Simulation summary

* bare Mo(110) versus amorphous HfO2 with 6.7 F per nm², initial uptake of MoF6 with no inhibitor, precursor at 10 Pa: transition-state theory on rev-vdW-DF2//r²SCAN+rVV10 (no better than guessing on published processes) (remark: this method missed its lab check on sticking probabilities; first steps on ideal surfaces, not a film's selectivity; one patch of a glass that a learned potential made; the slab has a lower form; this approach missed its lab check on selectivity; uptake on Mo(110) may be too high) log10 of the uptake rate on Mo(110) over that on fluorinated HfO2 (250 °C) 0.2